Computed values

Calculations on the aqueous conversion of [Hf(H3SiO4)2(H2O)6]²⁺ (dodecahedral, singlet, ligand bound by 2 O, protonated at O ×6) to [Hf(H3SiO4)2(H2O)5]²⁺ (pentagonal bipyramidal, singlet, ligand bound by 2 O, protonated at O ×6) (balanced by liquid water; ligand, in any protonation state: silicate) with ωB97M-V/SMD//B3LYP-D4 with 12 explicit outer waters and a learned potential's vibrations (remark: not checked against measurements; unsure by about 10 kJ/mol) yield a standard Gibbs energy change (ΔG°, 25 °C) of 32.0 kJ mol⁻¹.
Calculations on a Se-on-O substitution in rutile germanium(IV) oxide (P4₂/mnm) with DFT (r2SCAN) yield a number of unpaired electrons in the +4 charge state of 0.0, a number of unpaired electrons in the +2 charge state of 0.0, a number of unpaired electrons in the +1 charge state of 1 and a number of unpaired electrons in the 0 charge state of 0.0.
Calculations on an otherwise bare (001) surface of tetragonal β-Mo₂N-type W₂N with adsorbed PH₃ (non-dissociative adsorption, θ = 0.68 nm⁻²) with r2SCAN+rVV10 (remark: this method missed its lab check; the surface is metastable, as it has a lower form; at best metastable, as a reacted form is lower in r2SCAN+rVV10) yield a binding energy to the surface (negative if bound) of -1.58 eV.
Calculations on the reaction Mo(CH3NCH2)* → Mo* + CH3NCH2* on Si-terminated Mo3Si(110) precovered with 17.7 Si per nm² (1.35 nm² cell) with RPBE//rev-vdW-DF2 (remark: this method puts whole depositions too far uphill; the surface itself rearranges; an adsorbed state may be short-lived; the search may have missed a lower arrangement of the layer) yield an energy of reaction with all species adsorbed separately of -0.08 eV.
With HSE06-D3(BJ)//r2SCAN+rVV10 with a ωB97M-V cluster correction, we obtain for the reaction Si2Cl6(g) → Si2Cl5* + Cl* (dissociative adsorption) at the two atoms of one dimer (bare Si and bare Si) on otherwise Cl-covered Si(001)-2×1 (2.36 nm² cell) (remark: r2SCAN+rVV10 missed its lab check on barriers) an activation energy Ea measured from the adsorbed state of 0.68 eV, a transition-state energy relative to the separated reactants of -0.13 eV, a reverse activation energy of 2.19 eV and an overall barrier Eb (biggest climb from any state to a downstream state in the energy diagram) of 0.68 eV.
With harmonic transition-state theory on optB88-vdW//rev-vdW-DF2, we obtain for the reaction SiCl4* → SiCl3* + Cl* on Si-terminated NiSi2(111) precovered with 1.7 PF3 per nm² (1.15 nm² cell) (remark: the same calculation in rev-vdW-DF2 missed its lab check on clean surfaces' barriers; only an estimate, as no saddle converged; may be too fast, as any rise to the separated fragments isn't counted) a log₁₀ of the forward rate constant kf (s⁻¹) at 200 °C of 7.5, a log₁₀ of the forward rate constant kf (s⁻¹) at 300 °C of 8.3 and a log₁₀ of the forward rate constant kf (s⁻¹) at 400 °C of 8.9.
Calculations on an N atom (bonded to N and O) of intact adsorbed N2O on clean (001) face of HfO₂ in the monoclinic phase (coverage = 0.95/nm2) with r2SCAN+rVV10 (remark: the surface is metastable, as it has a lower form) yield a nitrogen–nitrogen bond length of 1.23 Å, a bond length d(N-O) of 1.38 Å and a height h above the top non-H atom of the adsorbate-free slab of 1.2 Å.
Calculations on Si–N bond cleavage in the silicon nitride cluster model Si(NH₂)₂(OH)-NH₂ by two HF molecules in aqueous solution (3 extra explicit H2O, [preassociated etchant] = 1 M, associative mechanism) with r2SCAN-D4/SMD//B3LYP-D4 (remark: this method missed its lab check; the change with temperature is unreliable; ωB97M-V's Si-N barriers are far below those from measured etch rates) yield a log10 of the Eyring rate constant per bond (s⁻¹) at 80 °C and 1 M preassociated etchant of 6.0.